DFT results

1. TaZrCrRu (space group P4mm): HSE density of states within about 0.2 eV of the Fermi level 0.333 states/eV per atom, spin polarisation near the Fermi level -67.30 %, largest spin moment on one atom 1.962 μB